First-principles data

The band of the antisymmetric C-H stretch of CH3 bonded to N (the higher in wavenumber of 2 such; 5 modes per cell) at the reacting site after the step O-H* + Mo(NMe2)4 → O-Mo(NMe2)3* + HNMe2 on SiO2(101) (α-cristobalite, 4.9 single silanols/nm²) (1.6 nm² cell) was studied in rev-vdW-DF2 (remark: the product may have lower forms), where its mean internuclear distance r of the bonds taking part in the stretch equals 1.100 Å.